DFT results

aqueous Sn-O scission with OH⁻ as the etching species (Sn(OH)₃-OSn(OH)₃ cluster for SnO₂), 6 extra explicit H2O, [etchant] = 1 M, hydrolysis pathway / ωB97M-V/C-PCM//B3LYP-D4 (remark: this method missed its lab check; in ωB97M-V/SMD it lies below a neighboring minimum, so is no barrier from that side; includes the metal's uptake of water; the metal may hold too few waters; forms with a further bridge, which can be much lower, were left out) / Gibbs energy of the transition state relative to the separated reactants (Sn-O breaks, 25 °C) -143.0 kJ/mol
Si-Si oxidation in the SiH(SiH₃)₂-SiH₃ silicon cluster model by H₂SO₅(aq), one-step oxidation mechanism, with 3 additional explicit waters, etchant as a preformed complex at 1 M / ωB97M-V/SMD//B3LYP-D4 (remark: this method missed its lab check; probably too high, as this functional overestimates saddles with a long O-O bond) / Gibbs energy of the transition state relative to the separated reactants (2 Si-O bonds form, Si-Si breaks, O-O breaks and 2 H transfers, 25 °C) 136.0 kJ/mol
oxidative reaction of H₂O₂ with the Ge–H bond of Ge(GeH₃)₂(SiH₃)–H (a molecular model of SiGe) in aqueous medium, +3 explicit H2O, 1 M etchant, 1-step oxidation / ωB97M-V/SMD//B3LYP-D4 (remark: this method missed its lab check; probably too high, as this functional overestimates saddles with a long O-O bond) / Gibbs energy of the transition state relative to the separated reactants (Ge-O forms, H-O forms, Ge-H breaks, O-O breaks and 4 H transfers, 25 °C) 156.5 kJ/mol
the aqueous oxidation of the Ge-Ge bond of Ge(SiH3)2(OH)-GeH3 (a cluster model of SiGe) by H2O2, 3 further explicit waters, etchant at 1 mol/L, one-step oxidation / ωB97M-V/SMD//B3LYP-D4 (remark: this method missed its lab check; probably too high, as this functional overestimates saddles with a long O-O bond) / Gibbs energy of the transition state relative to the separated reactants (2 Ge-O bonds form, Ge-Ge breaks, O-O breaks and 2 H transfers, 25 °C) 163.4 kJ/mol
Ge-H oxidation of GeH(GeH₃)(OH)-H (Ge cluster model) by H₂O₂(aq), +3 explicit H2O, 1 M etchant, 1-step oxidation / ωB97M-V/SMD//B3LYP-D4 (remark: this method missed its lab check; probably too high, as this functional overestimates saddles with a long O-O bond) / Gibbs energy of the transition state relative to the separated reactants (Ge-O forms, H-O forms, Ge-H breaks, O-O breaks and 4 H transfers, 25 °C) 159.7 kJ/mol
the aqueous oxidation of the Ge-H bond of GeH3-H by H2O2, 3 further explicit waters, etchant at 1 mol/L, one-step oxidation / ωB97M-V/SMD//B3LYP-D4 (remark: this method missed its lab check; probably too high, as this functional overestimates saddles with a long O-O bond) / Gibbs energy of the transition state relative to the separated reactants (Ge-O forms, H-O forms, Ge-H breaks, O-O breaks and 4 H transfers, 25 °C) 170.2 kJ/mol
Si(SiH₃)₃-H + CH3COOOH reaction (Si-H oxidation in water, cluster model of Si), +3 explicit H2O, 1 M etchant, 1-step oxidation / ωB97M-V/SMD//B3LYP-D4 (remark: this method missed its lab check; probably too high, as this functional overestimates saddles with a long O-O bond) / Gibbs energy of the transition state relative to the separated reactants (Si-O forms, H-O forms, Si-H breaks, O-O breaks and 2 H transfers, 25 °C) 144.4 kJ/mol
Ge-H oxidation of GeH(GeH₃)₂-H (Ge cluster model) by H₂O₂(aq), no further explicit waters, etchant at 1 mol/L, one-step oxidation / PBE0-D3(BJ)/SMD//B3LYP-D4 (remark: this method missed its lab check; a closed shell was kept, though an open one is lower) / Gibbs energy of the transition state relative to the separated reactants (Ge-O forms, H-O forms, Ge-H breaks, O-O breaks and H transfer, 25 °C) 124.3 kJ/mol
Si–F bond scission via acid hydrolysis with H₃O⁺(aq) in the post-halogen-etch silicon model cluster Si(SiH₃)₃–F, 1 further explicit water, etchant at 1 mol/L, direct path with no adduct / r2SCAN-D4/SMD//B3LYP-D4 (remark: this method missed its lab check; no saddle was found, so a constrained structure stands in for it; with so few waters the separated reactants lie too high, so the etchant seems too reactive) / Gibbs energy of the transition state relative to the separated reactants (Si-O forms, Si-F breaks and H transfer, 25 °C) 114.4 kJ/mol
aqueous Ge–H oxidation reaction between CH3C(O)OOH and the Ge(GeH₃)₂(OH)-H cluster model of Ge, +3 explicit H2O, 1 M etchant, 1-step oxidation / ωB97M-V/SMD//B3LYP-D4 (remark: this method missed its lab check; probably too high, as this functional overestimates saddles with a long O-O bond) / Gibbs energy of the transition state relative to the separated reactants (Ge-O forms, H-O forms, Ge-H breaks and O-O breaks, 25 °C) 114.5 kJ/mol
the aqueous oxidation of the Si-H bond of SiH(SiH3)2-H (a cluster model of silicon) by H2SO5, 3 further explicit waters, etchant at 1 mol/L, its parts already together, one-step oxidation / ωB97M-V/C-PCM//B3LYP-D4 (remark: this method missed its lab check; probably too high, as this functional overestimates saddles with a long O-O bond) / Gibbs energy of the transition state relative to the separated reactants (Si-O forms, H-O forms, Si-H breaks, O-O breaks and H transfer, 25 °C) 153.8 kJ/mol
acidic Sn–N hydrolysis of Sn(OH)₃-NHSn(OH)₃ (oxidized Sn nitride surface cluster) with H₃O⁺(aq), 3 extra explicit H2O, [etchant] = 1 M, hydrolysis pathway / LC-ωPBE-D3(BJ)/SMD//B3LYP-D4 (remark: this method missed its lab check; no saddle was found, so a constrained structure stands in for it; includes the metal's uptake of water; the metal may hold too few waters; forms with a further bridge, which can be much lower, were left out) / Gibbs energy of the transition state relative to the separated reactants (Sn-N breaks, 25 °C) -37.6 kJ/mol